Calculated properties

We ran HSE06 on Mn2CoAl (F-43m) (+0.5% uniaxial strain along [001]) and found that its mean atomic volume is 13.2 Å3/atom.
When AlAsGa₂P₂ (Imm2) (+3% isotropic strain within the (010) plane) is calculated with HSE12, the calculated min. direct gap is 2.330 eV.
We ran HSEsol on SrNi2Zn2 (Fmmm) and found that its DOS within ~0.4 eV of EF is 0.319 states/eV per atom and its Γ-point frequency of the computational cell's topmost phonon branch is 215.0 cm⁻¹.
When Ag₃Bi₂FrRb₂ (R3̄m) is calculated with r²SCAN, the CBM effective mass is 0.29 m0.
We ran EAM (force field) on FePtNi2 (P4/mmm) and found that its wavenumber of the lowest-lying optical phonon at the Brillouin zone centre (negative if imaginary) is 149.2 cm⁻¹.
We ran N12-SX on PtS₂SeSnTe (C2/m) (-1.2% strain applied along the [010] axis) and found that its calculated min. direct gap is 1.487 eV.
We ran SCAN on GeMoSi (C2/m) and found that its calculated band gap is 0.00 eV.
We ran EAM (force field) on gamma′-Co₃Ta (+1.6% isotropic strain within the (111) plane) (remark: without LO-TO splitting) and found that its highest Γ-point phonon frequency is 278 cm⁻¹.
When CsTe₂V (C2/c) is calculated with vdW-DF-cx, the magnetic moment per atom is 0.50 Bohr magnetons per atom.
We ran HSE06+BSE on LaYSc2Ge2O10 (C2) and found that its refractive index at 589 nm including excitonic effects is 2.039.
When SrPdO3 (P6322) is calculated with PBEsol, the calculated min. direct gap is 1.842 eV.
We ran TM on AuNbTi (P4/nmm) and found that its calculated band gap is 0.00 eV.
When lithium gallium sulfide (P4̄m2) is calculated with PET-MAD-S 1.6+D3(BJ) (machine-learned potential), the wavenumber of the lowest-lying optical phonon at the Brillouin zone centre (negative if imaginary) is 121.1 cm⁻¹.
We ran r2SCAN+D3(BJ) on fcc iridium (-1.6% isotropic strain within the (111) plane) and found that its basal-plane resistivity scaling figure of merit (ρ0λ) is 3.702 10⁻¹⁶ Ω m², its ρ0λ along c is 3.524 10⁻¹⁶ Ω m², its E_strain is 20.23 meV atom⁻¹ and its avg. in-plane stress (+ = tension) is -14.96 GPa.
We ran PBEsol on tetragonal perovskite strontium stannate and found that its Γ-point frequency of the computational cell's topmost phonon branch is 740.9 cm⁻¹.
When BiLi₂O₆Ta (R3) is calculated with LDA, the wavenumber of the lowest-lying optical phonon at the Brillouin zone centre (negative if imaginary) is 153.7 cm⁻¹.
We ran rVV10 on AlYZr₂ (P4/mmm) and found that its mean atomic volume is 22.9 Å3/atom.
When BaGeSi₂Zn₄ (P4/mmm) is calculated with PET-OMat-S (machine-learned potential), the VRH shear modulus G is 38.95 GPa, the Young's modulus (Voigt–Reuss–Hill average) is 95.95 GPa, the elastic modulus C11 is 101.9 GPa, the elastic modulus C12 is 41.38 GPa, the elastic modulus C13 is 34.89 GPa and the elastic modulus C33 is 110.8 GPa.
When Sn5Ge4Pb3 (P3m1) is calculated with WC, the calculated band gap is 0.00 eV.
When Pt2PdSi (Fmmm) is calculated with r²SCAN, the mean atomic volume is 14.5 Å3/atom.
When Pt₂Ru₄TaW (C2/m) is calculated with r²SCAN, the density ρ is 16.51 g/cc, the mean nearest-neighbour distance is 2.721 Å, the lattice parameter along the a axis is 9.557 Å, the cell length b is 5.442 Å, the lattice parameter c is 5.459 Å and the conventional unit-cell parameter β is 124.8 deg.
When CsRbMg2As2 (P4mm) is calculated with WC, the calculated min. direct gap is 1.087 eV.
We ran PBEsol on InNbO3 (P4mm) (remark: doubtful: it relaxed to a cell whose proportions differ from the given one's by over 8%) and found that its heat of formation is -2.05 eV atom⁻¹.
When Au₃Ca₂ (P3̄m1) is calculated with HISS, the wavenumber of the lowest-lying optical phonon at the Brillouin zone centre (negative if imaginary) is 31.44 cm⁻¹.